Relaxed structures from a DFT study of the reaction AlMe3 → AlMe2* + Me* (dissociative adsorption) on monolayer MoS2, with one top S in 16 missing

They can include metastable forms and reference structures, such as a clean host or a free molecule. Learned potentials proposed many of the starting structures, and made any amorphous part.

A slab (AlC3H9Mo16S31, net moment 2 μB), relaxed in r2SCAN+rVV10 with the first atom held:
60
Lattice="12.6927 0 0 -6.3464 10.9922 0 0 0 22.5" pbc="T T F"
S 1.587 0.916 6.052
S 4.773 0.902 6.01
S 7.971 0.893 6.012
S 3.173 3.636 6.031
S 9.554 3.641 6.033
S 6.369 3.657 6.006
S 1.597 6.382 6.046
S 4.748 6.381 5.997
S 7.983 6.378 5.999
S -3.14 9.127 6.027
S 0.027 9.129 6.022
S 11.142 0.874 6.091
S 0.009 3.619 6.07
S -1.578 6.385 6.052
S 3.221 9.145 6.068
S 6.352 9.15 6.096
Mo 6.377 1.821 7.55
Mo 6.369 7.254 7.506
Mo -4.713 10.066 7.539
Mo 3.203 1.816 7.592
Mo 9.53 1.818 7.595
Mo -1.57 4.557 7.61
Mo 1.6 4.551 7.606
Mo 4.768 4.554 7.566
Mo 7.956 4.562 7.574
Mo -3.168 7.297 7.607
Mo 0.012 7.304 7.596
Mo 3.183 7.306 7.599
Mo -1.548 10.067 7.569
Mo 1.599 10.059 7.581
Mo -0.001 1.807 7.652
Mo 4.777 10.047 7.689
S 4.823 0.913 9.098
S 7.935 0.904 9.13
S 3.204 3.646 9.148
S 6.363 3.644 9.114
S 4.795 6.392 9.113
S 7.919 6.396 9.137
S 0.017 9.146 9.138
S 1.629 0.852 9.184
S 11.071 0.929 9.182
S 0.013 3.657 9.178
S 9.52 3.651 9.151
S -1.572 6.39 9.156
S 1.599 6.389 9.155
S 3.133 9.134 9.16
S -3.14 9.173 9.162
H 6.936 8.813 9.443
C 5.971 9.321 9.515
H 5.355 8.652 10.116
H 6.141 10.199 10.136
Al -3.843 10.492 11.1
H 3.841 1.625 11.733
H 7.357 8.429 11.685
H 4.8 0.182 12.027
C 3.787 0.59 12.072
C -5.025 9.363 12.15
H 6.765 9.89 12.473
H 3.471 0.586 13.121
H -4.457 9.117 13.055

A slab (AlC3H9Mo16S31), relaxed in r2SCAN+rVV10 with the first atom held:
60
Lattice="12.6927 0 0 -6.3464 10.9922 0 0 0 22.5" pbc="T T F"
S 1.587 0.916 6.052
S 11.077 0.918 6.033
S 4.767 6.423 6.037
S 7.892 6.425 6.031
S -3.198 9.201 6.032
S 3.165 9.199 6.032
S 6.331 9.176 5.983
S 4.744 0.939 6.083
S 7.913 0.936 6.078
S -0.014 3.677 6.059
S 3.168 3.673 6.08
S 6.328 3.681 6.082
S 9.493 3.678 6.067
S -1.603 6.431 6.054
S 1.575 6.429 6.059
S -0.016 9.19 6.07
Mo 4.791 10.067 7.549
Mo -0.023 1.822 7.598
Mo 3.158 1.842 7.639
Mo 9.507 1.84 7.621
Mo 6.332 1.851 7.638
Mo -1.607 4.596 7.611
Mo 1.576 4.594 7.618
Mo 4.751 4.608 7.631
Mo 7.911 4.608 7.624
Mo -3.215 7.36 7.585
Mo -0.016 7.351 7.613
Mo 3.186 7.362 7.591
Mo 6.332 7.4 7.553
Mo -4.825 10.054 7.555
Mo -1.614 10.096 7.624
Mo 1.583 10.095 7.623
S 11.124 0.863 9.141
S 4.785 6.509 9.147
S 7.881 6.504 9.143
S -3.268 9.168 9.142
S 3.242 9.176 9.144
S 1.521 0.855 9.151
S 4.746 0.927 9.188
S 7.928 0.928 9.187
S -0.021 3.668 9.154
S 3.154 3.688 9.189
S 6.334 3.694 9.191
S 9.507 3.684 9.176
S -1.622 6.441 9.151
S 1.589 6.442 9.156
S -0.016 9.174 9.177
H 5.672 9.767 11.097
H 7.21 8.902 11.184
C 6.62 9.705 11.637
Al 1.24 0.423 11.783
H -0.738 2.146 11.786
H -2.621 10.567 11.821
H 3.664 1.327 12.034
H 0.798 2.966 12.083
C 3.146 0.391 12.259
C 0.239 2.043 12.264
H 6.376 9.374 12.654
H 3.203 0.263 13.348
H 0.052 2.002 13.345

A slab (AlC3H9Mo16S31), relaxed in r2SCAN+rVV10 with the first atom held:
60
Lattice="12.6927 0 0 -6.3464 10.9922 0 0 0 22.5" pbc="T T F"
S 1.587 0.916 6.052
S 11.077 0.916 6.035
S 4.767 6.422 6.036
S 7.892 6.423 6.031
S -3.198 9.2 6.031
S 3.166 9.198 6.034
S 6.33 9.175 5.983
S 4.744 0.938 6.084
S 7.914 0.934 6.079
S -0.014 3.675 6.06
S 3.168 3.672 6.08
S 6.328 3.679 6.082
S 9.493 3.676 6.069
S -1.603 6.43 6.054
S 1.574 6.428 6.06
S -0.015 9.188 6.071
Mo -0.023 1.821 7.6
Mo 3.158 1.84 7.639
Mo 6.332 1.849 7.638
Mo 9.508 1.839 7.623
Mo -1.607 4.595 7.611
Mo 1.575 4.593 7.618
Mo 4.751 4.607 7.631
Mo 7.91 4.607 7.624
Mo -3.216 7.359 7.584
Mo -0.016 7.35 7.613
Mo 3.186 7.36 7.59
Mo 6.332 7.399 7.551
Mo -4.825 10.053 7.554
Mo -1.614 10.094 7.624
Mo 1.583 10.094 7.624
Mo 4.792 10.065 7.551
S 11.125 0.862 9.144
S 4.786 6.508 9.147
S 7.88 6.504 9.143
S -3.269 9.166 9.141
S 3.242 9.174 9.144
S 1.522 0.853 9.151
S 4.745 0.925 9.189
S 7.928 0.927 9.188
S -0.021 3.667 9.155
S 3.155 3.687 9.189
S 6.333 3.692 9.191
S 9.507 3.684 9.177
S -1.623 6.44 9.152
S 1.589 6.441 9.156
S -0.016 9.173 9.178
H 7.063 8.97 11.015
H 5.56 9.86 11.284
C 6.585 9.729 11.641
Al 1.25 0.421 11.787
H -0.689 2.184 11.811
H -2.629 10.51 11.794
H 3.694 1.264 12.061
H 0.865 2.974 12.1
C 3.156 0.333 12.257
C 0.291 2.062 12.28
H 6.514 9.297 12.648
H 3.209 0.169 13.342
H 0.111 2.017 13.362

A slab (AlC3H9Mo16S31), relaxed in r2SCAN+rVV10 with the first atom held:
60
Lattice="12.6927 0 0 -6.3464 10.9922 0 0 0 22.5" pbc="T T F"
S 1.587 0.916 6.052
S 6.328 9.18 6.003
S 4.748 0.932 6.104
S 7.914 0.933 6.102
S 11.073 0.916 6.051
S -0.015 3.682 6.074
S 3.167 3.678 6.09
S 6.33 3.678 6.098
S 9.495 3.676 6.089
S -1.606 6.435 6.08
S 1.572 6.435 6.08
S 4.766 6.428 6.053
S 7.896 6.427 6.054
S -3.195 9.202 6.073
S -0.019 9.193 6.101
S 3.163 9.202 6.057
Mo -0.016 1.821 7.605
Mo 3.153 1.84 7.644
Mo 9.51 1.84 7.644
Mo -1.606 4.596 7.632
Mo 1.575 4.597 7.633
Mo 4.751 4.609 7.644
Mo 7.91 4.607 7.642
Mo -3.217 7.355 7.619
Mo -0.017 7.353 7.638
Mo 3.185 7.364 7.611
Mo 6.331 7.403 7.57
Mo -4.835 10.072 7.574
Mo 4.791 10.069 7.572
Mo 6.332 1.852 7.658
Mo -1.609 10.1 7.661
Mo 1.583 10.096 7.651
S 1.522 0.871 9.161
S 4.738 0.94 9.21
S 7.929 0.932 9.211
S 11.137 0.866 9.163
S -0.016 3.66 9.172
S 3.154 3.685 9.198
S 6.331 3.695 9.208
S 9.508 3.685 9.197
S -1.617 6.434 9.175
S 1.59 6.441 9.176
S 4.785 6.506 9.164
S 7.873 6.496 9.162
S -3.284 9.175 9.172
S -0.012 9.173 9.21
S 3.247 9.176 9.168
H 6.521 10 11.087
H 6.499 8.238 11.214
C 6.918 9.15 11.648
H 3.034 0.725 11.847
H -3.299 6.566 11.808
Al -3.811 9.139 11.804
H -1.821 10.792 12.049
H -1.829 7.488 12.141
C -2.911 7.464 12.295
C -2.89 10.807 12.279
H 6.504 9.231 12.662
H -3.067 7.322 13.373
H -2.968 10.916 13.369

A slab (AlC3H9Mo16S31), relaxed in r2SCAN+rVV10 with the first atom held:
60
Lattice="12.6927 0 0 -6.3464 10.9922 0 0 0 22.5" pbc="T T F"
S 1.587 0.916 6.052
S 11.076 0.917 6.036
S 4.766 6.423 6.039
S 7.892 6.424 6.033
S -3.197 9.201 6.032
S 3.165 9.199 6.034
S 6.331 9.177 5.984
S 4.744 0.94 6.086
S 7.914 0.935 6.08
S -0.015 3.678 6.061
S 3.168 3.672 6.081
S 6.327 3.682 6.083
S 9.494 3.677 6.069
S -1.602 6.431 6.056
S 1.576 6.429 6.062
S -0.015 9.19 6.071
Mo -0.023 1.822 7.599
Mo 3.157 1.841 7.641
Mo 9.508 1.84 7.624
Mo 6.333 1.853 7.639
Mo -1.608 4.597 7.614
Mo 1.576 4.594 7.619
Mo 4.75 4.608 7.633
Mo 7.91 4.608 7.626
Mo -3.215 7.36 7.586
Mo -0.015 7.352 7.614
Mo 3.186 7.362 7.593
Mo 6.332 7.4 7.554
Mo -4.824 10.055 7.555
Mo -1.614 10.096 7.625
Mo 1.582 10.095 7.626
Mo 4.792 10.066 7.552
S 11.126 0.863 9.142
S 4.786 6.509 9.149
S 7.88 6.504 9.144
S -3.269 9.168 9.143
S 3.242 9.176 9.146
S 1.519 0.853 9.152
S 4.747 0.928 9.189
S 7.928 0.928 9.189
S -0.021 3.668 9.155
S 3.153 3.687 9.191
S 6.333 3.695 9.193
S 9.507 3.685 9.179
S -1.622 6.442 9.153
S 1.589 6.441 9.157
S -0.016 9.174 9.18
H 7.157 8.921 11.126
H 5.626 9.803 11.161
C 6.601 9.706 11.647
Al 1.238 0.411 11.814
H -0.733 2.135 11.819
H -2.633 10.539 11.811
H 3.667 1.297 12.048
H 0.81 2.96 12.066
C 3.147 0.361 12.27
C 0.253 2.044 12.282
H 6.406 9.326 12.659
H 3.222 0.218 13.356
H 0.085 2.034 13.367

A slab (AlC3H9Mo16S31), relaxed in r2SCAN+rVV10 with the first atom held:
60
Lattice="12.6927 0 0 -6.3464 10.9922 0 0 0 22.5" pbc="T T F"
S 1.587 0.916 6.052
S -3.19 9.106 6.042
S 4.756 0.883 6.058
S 7.939 0.862 6.093
S -0.032 3.622 6.074
S 3.163 3.637 6.111
S 6.322 3.646 6.107
S 9.476 3.612 6.102
S -1.631 6.379 6.077
S 1.576 6.371 6.097
S 0.011 9.108 6.065
S 11.098 0.8 6.15
S 4.758 6.377 6.173
S 7.854 6.398 6.156
S 3.222 9.12 6.165
S 6.327 9.091 6.171
Mo -4.753 10.087 7.543
Mo 0.001 1.798 7.638
Mo 3.165 1.788 7.629
Mo 6.341 1.791 7.631
Mo -1.622 4.548 7.627
Mo 1.542 4.538 7.648
Mo -3.204 7.296 7.649
Mo -0.029 7.282 7.634
Mo -1.593 10.027 7.592
Mo 9.502 1.776 7.665
Mo 4.739 4.517 7.695
Mo 7.9 4.542 7.676
Mo 3.138 7.263 7.694
Mo 1.565 10.026 7.657
Mo 6.27 7.32 7.782
Mo 4.805 9.966 7.774
S 4.767 0.844 9.142
S -3.215 9.149 9.148
S 1.554 0.855 9.222
S 7.909 0.867 9.206
S 11.1 0.907 9.238
S -0.059 3.636 9.168
S 3.102 3.587 9.237
S 6.339 3.595 9.227
S 9.506 3.624 9.204
S -1.618 6.376 9.19
S 1.523 6.36 9.217
S 7.927 6.371 9.244
S -0.045 9.112 9.186
S 3.116 9.1 9.245
S 4.687 6.311 9.261
C 6.053 8.78 9.563
H 5.803 9.863 9.614
H 7.088 8.833 9.892
H 5.447 8.328 10.352
Al 2.311 2.172 11.136
H 3.918 0.303 11.92
H 4.753 1.847 11.92
H -0.111 2.597 11.923
H 0.812 4.088 11.98
C 3.791 1.37 12.114
C 0.875 3.011 12.147
H 3.561 1.496 13.177
H 1.082 2.844 13.209

A slab (AlC3H9Mo16S31), relaxed in r2SCAN+rVV10 with the first atom held:
60
Lattice="12.6927 0 0 -6.3464 10.9922 0 0 0 22.5" pbc="T T F"
S 1.587 0.916 6.052
S -0.027 3.631 6.113
S 3.178 3.627 6.119
S -1.628 6.365 6.148
S 1.59 6.369 6.125
S -3.135 9.085 6.119
S 0.021 9.11 6.12
S 11.084 0.802 6.18
S 4.782 0.875 6.155
S 7.937 0.873 6.163
S 6.361 3.611 6.174
S 9.497 3.61 6.173
S 4.779 6.377 6.195
S 7.894 6.392 6.224
S 3.232 9.123 6.197
S 6.332 9.092 6.193
Mo -4.738 10.089 7.551
Mo -0.001 1.792 7.65
Mo 3.15 1.792 7.662
Mo 6.361 1.779 7.734
Mo 9.513 1.771 7.729
Mo -1.594 4.534 7.701
Mo 1.574 4.53 7.672
Mo 4.747 4.509 7.71
Mo 7.922 4.535 7.744
Mo -3.178 7.289 7.735
Mo -0.008 7.269 7.676
Mo 3.156 7.261 7.719
Mo -1.567 10.015 7.673
Mo 1.588 10.025 7.704
Mo 6.285 7.319 7.816
Mo 4.816 9.97 7.807
S 1.536 0.841 9.174
S 0.001 3.605 9.227
S 3.135 3.597 9.241
S 1.556 6.342 9.245
S 0.008 9.083 9.22
S -3.237 9.183 9.245
S 7.941 0.849 9.282
S 4.715 0.853 9.257
S 11.132 0.9 9.273
S 6.336 3.612 9.283
S 9.528 3.615 9.276
S 4.696 6.297 9.284
S -1.58 6.362 9.258
S 7.924 6.364 9.307
S 3.141 9.09 9.28
C 6.056 8.767 9.601
H 5.824 9.854 9.644
H 7.086 8.811 9.942
H 5.434 8.322 10.382
Al -2.4 10.453 11.17
H 2.412 1.38 11.946
H -0.844 8.572 12.01
H 0.034 10.091 11.967
H -4.821 10.859 11.969
C 2.503 0.314 12.162
C -0.941 9.647 12.173
H 2.724 0.2 13.228
H -1.17 9.81 13.232

A slab (AlC3H9Mo16S31), relaxed in r2SCAN+rVV10 with the first atom held:
60
Lattice="12.6927 0 0 -6.3464 10.9922 0 0 0 22.5" pbc="T T F"
S 1.587 0.916 6.052
S 4.748 0.875 6.113
S -0.038 3.614 6.072
S 3.158 3.603 6.089
S 6.334 3.6 6.119
S 9.479 3.576 6.134
S -1.635 6.37 6.094
S 1.565 6.378 6.09
S 4.739 6.362 6.14
S -3.188 9.098 6.069
S 0.001 9.118 6.106
S 11.077 0.789 6.196
S 7.939 0.859 6.155
S 7.867 6.366 6.152
S 3.212 9.126 6.184
S 6.313 9.077 6.158
Mo -4.793 10.099 7.533
Mo 0.014 1.795 7.635
Mo -1.622 4.535 7.642
Mo 1.56 4.534 7.626
Mo -0.034 7.275 7.649
Mo -1.608 10.025 7.642
Mo 3.145 1.792 7.668
Mo 6.329 1.775 7.686
Mo 9.498 1.776 7.732
Mo 4.725 4.501 7.664
Mo 7.899 4.521 7.69
Mo -3.215 7.278 7.663
Mo 3.136 7.254 7.685
Mo 1.564 10.018 7.7
Mo 6.266 7.278 7.751
Mo 4.823 9.939 7.788
S 1.527 0.819 9.234
S 4.731 0.851 9.212
S -0.023 3.644 9.159
S 3.124 3.612 9.213
S 6.312 3.603 9.239
S 9.505 3.635 9.24
S 1.533 6.342 9.21
S 4.678 6.277 9.234
S -1.621 6.365 9.204
S 7.909 6.353 9.241
S -3.253 9.141 9.155
S -0.052 9.093 9.221
S 7.897 0.853 9.259
S 11.146 0.878 9.305
S 3.129 9.07 9.262
C 6.085 8.68 9.531
H 5.734 9.732 9.608
H 7.115 8.83 9.84
H 5.54 8.188 10.338
Al 0.064 1.067 11.177
H 0.983 3.361 11.918
H -0.768 3.352 12.026
H -5.503 9.711 11.962
H 5.438 9.836 12.078
C 0.123 2.738 12.172
C 6.37 10.395 12.189
H 0.188 2.481 13.234
H 6.457 10.677 13.243

A slab (AlC3H9Mo16S31), relaxed in r2SCAN+rVV10 with the first atom held:
60
Lattice="12.6927 0 0 -6.3464 10.9922 0 0 0 22.5" pbc="T T F"
S 1.587 0.916 6.052
S 4.759 0.894 6.035
S -1.616 6.37 6.043
S -3.171 9.109 5.998
S 0.007 9.11 6.029
S 11.108 0.814 6.132
S 7.941 0.878 6.061
S -0.021 3.612 6.065
S 9.48 3.62 6.081
S 3.178 3.652 6.101
S 6.321 3.661 6.094
S 1.588 6.363 6.074
S 7.852 6.404 6.13
S 3.201 9.108 6.125
S 6.327 9.107 6.146
S 4.793 6.398 6.169
Mo -4.715 10.046 7.515
Mo -0.004 1.793 7.638
Mo 3.179 1.796 7.609
Mo 6.346 1.8 7.608
Mo 9.509 1.78 7.639
Mo -1.613 4.547 7.605
Mo 1.55 4.54 7.635
Mo -3.186 7.304 7.605
Mo -0.021 7.283 7.601
Mo -1.591 10.027 7.564
Mo 1.558 10.032 7.615
Mo 4.751 4.535 7.691
Mo 7.907 4.546 7.657
Mo 3.139 7.276 7.671
Mo 4.761 9.955 7.745
Mo 6.312 7.363 7.767
S 4.776 0.844 9.118
S -3.208 9.134 9.134
S 1.579 0.851 9.191
S 7.912 0.87 9.175
S 11.091 0.878 9.213
S -0.055 3.638 9.157
S 3.112 3.596 9.227
S 6.349 3.602 9.212
S 9.514 3.624 9.182
S -1.609 6.382 9.156
S 1.527 6.366 9.194
S 4.713 6.361 9.248
S 7.968 6.372 9.223
S -0.043 9.115 9.151
S 3.072 9.109 9.213
C 5.895 9.038 9.537
H 6.747 8.323 9.589
H 6.418 9.927 9.877
H 5.205 8.707 10.317
Al 2.335 2.16 11.111
H 3.955 0.32 11.923
H 4.791 1.862 11.873
H -0.105 2.527 11.877
H 0.793 4.031 11.979
C 3.831 1.391 12.092
C 0.871 2.951 12.121
H 3.614 1.544 13.155
H 1.069 2.764 13.181
